DFT results

gaseous SiH2(OEt), name: ethoxodihydridosilicon
functional: ωB97X-D3(BJ)
highest Hirshfeld spin population on one lone H on the central Si: 0.07
Hirshfeld spin population on the ethoxo ligand: 0.11